Simulation summary

Pt2Mg3Ca2 in C2/m, no. 12; DFT (r2SCAN); plasma frequency 4.48 eV; rms Fermi velocity 6.04 ×10⁵ m/s; resistivity times mean free path 15.9 ×10⁻¹⁶ Ω m²; lowest plasma frequency 4.03 eV; highest plasma frequency 4.73 eV; resistivity times mean free path along best axis 14.4 ×10⁻¹⁶ Ω m²
Ti4NSe5 in C2/m, no. 12; DFT (r2SCAN); nearest neighbours (Ti–N) 2.06 Å; nearest neighbours (Ti–Se) 2.49 Å
ScAg8Zn2 in C2/m; DFT (r2SCAN); electrons per atom (filled shells, Sc 3d) 1.9; band centre from the Fermi level (filled shells, Sc 3d) -2.26 eV; electrons per atom (filled shells, Ag 4d) 9.8; band centre from the Fermi level (filled shells, Ag 4d) -5.20 eV; electrons per atom (filled shells, Zn 3d) 10; band centre from the Fermi level (filled shells, Zn 3d) -7.78 eV
K2Al2Si3O10 in Fdd2; r2SCAN shifted to the HSE06 gap; refractive index at long wavelengths 1.51; electronic permittivity 2.28; refractive index at 589 nm 1.52; birefringence at long wavelengths 0.004; birefringence at 589 nm 0.004; Abbe number 78
C12H13BrO3 in P2_1, no. 4; r2SCAN+rVV10; electrons per atom (filled shells, Br 4p) 5.0; band centre from the valence band top (filled shells, Br 4p) -2.11 eV
ZnGeP2 in P-4m2; DFT (r2SCAN); electron mass (in the ab plane) 0.17 m_e; electron mass (along c) 0.22 m_e
alpha-NaTiO5P; DFT (r2SCAN); energy above hull 0.0 meV/atom; cohesive energy 5.73 eV/atom; density 3.35 g/cm³
BiCeLi2S4 in P2/m, no. 10; DFT (r2SCAN); other spins edge below the valence band top 1.42 eV; other spins edge above the conduction band bottom 0.01 eV
H2TeCl6 in C2/c, no. 15; r2SCAN+rVV10; field gradient Vzz (H) 2.37 ×10²¹ V/m²; field gradient's asymmetry (H) 0.01; quadrupole coupling size (H) 0.164 MHz; highest NQR line (H) 0.123 MHz; field gradient Vzz (Te) -14.8 ×10²¹ V/m²; field gradient's asymmetry (Te) 0.02
CeLa2Tl3Se6 in C2/m, no. 12; r2SCAN+rVV10; magnetisation 0.031 T
CoSeS in P2_13, no. 198; DFT (r2SCAN); computed whole band gap of the insulating spin 1.37 eV
KOCN in R3m, no. 160; DFT (r2SCAN); quadrupole coupling size (N) 0.614 MHz; highest NQR line (N) 0.461 MHz
Cu2HoGdO2Se2 in P4mm, no. 99; DFT (r2SCAN); electron mass (in the ab plane) 0.25 m_e; electron mass (along c) 0.42 m_e
Al2Ni5Zr in I4/mmm, no. 139; DFT (r2SCAN); colour CIELAB (L*) 82; colour CIELAB (a*) -2; colour CIELAB (b*) 4; colour CIELAB (C*) 5
InMgYGe2 in P3m1, no. 156; DFT (r2SCAN); sunlight absorbed by an opaque piece 49 %; daylight through a 10 nm film 22 %; width of hyperbolic range 0.00 eV; mean interband ε2 from 800 to 2500 nm 14
BaSi2O2N2 in Pbcn, no. 60; DFT (r2SCAN); distance to the next valence band 0.00 eV